{"compound": "W3Ti2Si2C7", "space_group": "R3m", "method": "r2SCAN-L", "electronic density of states near the Fermi level (within about 0.4 eV) [states/eV per atom]": 0.400}
{"compound": "Zr3As4", "space_group": "I-43d", "system": "-2.4% uniaxial strain along [001], other dimensions held", "method": "MS-PBEl", "electronic density of states near the Fermi level (within about 0.4 eV) [states/eV per atom]": 0.246}
{"compound": "Ti-Ag-Pd-Zn compound Ti8AgPdZn2", "space_group": "I4/mmm", "system": "+1% [001] uniaxial strain, lateral dimensions fixed", "method": "DFT-r2SCAN", "electronic density of states near the Fermi level (within about 0.4 eV) [states/eV per atom]": 0.683, "E_strained − E_unstrained [meV/atom]": 0.761, "uniaxial normal stress (compression negative) [GPa]": 1.517}
{"compound": "Nb-W-Al compound NbW2Al", "space_group": "I41/amd", "method": "r2SCAN+SOC", "electronic density of states near the Fermi level (within about 0.4 eV) [states/eV per atom]": 0.733, "total energy with respect to the I4/mmm-ordered phase [meV/atom]": -14.00}
{"compound": "Ni2GeS4", "space_group": "Fd-3m", "system": "(001) biaxial strain, ε_∥ = +3%, ε_⊥ = 0", "method": "DFT-HSE06", "electronic density of states near the Fermi level (within about 0.4 eV) [states/eV per atom]": 0.537, "E_strained − E_unstrained [meV/atom]": 10.74, "mean in-plane stress (negative in compression) [GPa]": 3.037}
{"compound": "Cu-Ag-Sn compound Cu5Ag5Sn2", "space_group": "Pmmm", "system": "keeping the Ag5Pd5Sn2 lattice", "method": "DFT-r2SCAN", "electronic density of states near the Fermi level (within about 0.4 eV) [states/eV per atom]": 0.292}
{"compound": "Ti-Ta-Co-Al compound Ti3TaCo4Al4", "space_group": "Pmm2", "method": "r2SCAN-L", "electronic density of states near the Fermi level (within about 0.4 eV) [states/eV per atom]": 0.982}
{"compound": "In5BN5As", "space_group": "Cm", "method": "TM", "electronic density of states near the Fermi level (within about 0.4 eV) [states/eV per atom]": 0.084}
{"compound": "FeAg12In3", "space_group": "P4/mmm", "method": "mBEEF", "electronic density of states near the Fermi level (within about 0.4 eV) [states/eV per atom]": 0.369, "degree of spin polarisation around E_F [%]": -21.54, "maximum site-projected spin moment [Bohr magnetons]": 3.088}
{"compound": "zirconium tantalum molybdenum sulfide ZrTaMo2S8", "space_group": "Pmm2", "method": "vdW-DF-C09", "electronic density of states near the Fermi level (within about 0.4 eV) [states/eV per atom]": 0.529}
{"compound": "PI5", "space_group": "P4/nmm", "system": "at p = 4 GPa", "method": "BEEF-vdW", "remark": "doubtful", "electronic density of states near the Fermi level (within about 0.4 eV) [states/eV per atom]": 0.654}
{"compound": "barium yttrium gold oxide Ba2YAuO6", "space_group": "P4/mmm", "system": "P4/mmm site ordering, fraction of unlike pairs = 33%", "method": "DFT (LDA)", "electronic density of states near the Fermi level (within about 0.4 eV) [states/eV per atom]": 0.824}